Ni(111) with adsorbed CH3CH(CH2)NCHCNC(CH2)CH2 was studied in rev-vdW-DF2, where its shortest C–Ni bond length between adsorbate and surface equals 1.90 Å, its shortest N–Ni bond length between adsorbate and surface equals 1.92 Å, its longest C–C bond in the adsorbed species equals 1.54 Å and its longest carbon-nitrogen bond length in the adsorbate equals 1.49 Å.
CH2CHCHC adsorbed on Al/Ni-terminated NiAl(110) was studied in rev-vdW-DF2, where its shortest C–Ni bond length between adsorbate and surface equals 1.91 Å, its shortest C–Al bond length between adsorbate and surface equals 2.13 Å, its longest C–C bond in the adsorbed species equals 1.45 Å and its longest carbon-hydrogen bond length in the adsorbate equals 1.10 Å.
Within rev-vdW-DF2, cyclo[CH(SiCl3)CHCHCHCH] adsorbed on δ-phase Ni2Si(100) with Ni termination (axes b < a < c) is found to have a shortest C–Ni bond length between adsorbate and surface of 2.08 Å, a r(Cl–Si) within the adsorbate of 2.05 Å, a r(Si–C) within the adsorbate of 1.88 Å and a longest C–C bond in the adsorbed species of 1.52 Å.